crystal  case  method  remark  core-level Co 2p3/2 binding energy (from the Fermi level, calibrated to one measured line) [eV]
adsorbate-free Co (0001) facet  surface Co atom (bonded to 9 Co, and to Cl and Mo of the adsorbate; 0.1 Å above the adsorbate-free surface's top heavy atom; one of 2 alike) beside intact adsorbed MoOCl4, coverage 1.19 per nm²  RPBE ΔSCF on r2SCAN+rVV10 geometries  its lab check passed, but had no case like this; its calibration, in a metal, may not carry over; at best metastable, as a reacted form is lower; about the mean of a spin-split line  778.06